First-principles data

formula & symmetry & case & functional & remark & result \\
\hline
AsIn & - & Pd$_{\mathrm{i}}$ center & HSE06 & - & distance from the Pd atom to its nearest neighbour, As (charge +1) 2.54 Å; distance from the Pd atom to its nearest neighbour, As (charge 0) 2.57 Å \\
zinc-blende AlAs & F-43m & Pd on Al's site & r2SCAN & this charge state isn't settled & distance from the Pd atom to its nearest neighbour, As (charge +1) 2.43 Å; displacement of the Pd atom from the lattice site (charge +1) 0.21 Å; distance from the Pd atom to its nearest neighbour, As (charge 0) 2.46 Å; displacement of the Pd atom from the lattice site (charge 0) 0.11 Å; distance from the Pd atom to its nearest neighbour, As (charge -1) 2.45 Å; displacement of the Pd atom from the lattice site (charge -1) 0.17 Å \\
AsGa & - & Pd$_{\mathrm{i}}$ center & DD-RSH-CAM & this charge state isn't settled & distance from the Pd atom to its nearest neighbour, As (charge +1) 2.47 Å \\